r2SCAN molecular dynamics predicts that the recoil ejection of SO2 from the surface of O-dosed single-layer MoS₂, 11.5 O per nm² (single trajectory, 2.747 eV kick to the whole SO₂ group along the outward normal (2 S-O surface bonds, S 3.55 Å below the topmost atom), 1.40 nm² cell at 0 K, fragment taken as the kicked atoms with the ligands they carried, less any lost on the way) (remark: may be off, as the trajectory didn't conserve energy well) has a kinetic energy of the departing fragment along the normal (at 377.03 fs) of 0.13 eV.
r2SCAN meta-GGA predicts that an O atom (bonded to 3 Ga at 1.81 to 1.97 Å) in non-crystalline Ga-Zn oxide of metal composition Ga:Zn = 2:1 (defect-free, melt-quenched sample 8) (remark: such values missed their lab check; a learned potential made the glass) has a quadrupole coupling C_Q of ¹⁷O of 4.71 MHz and a field-gradient asymmetry η of 0.45.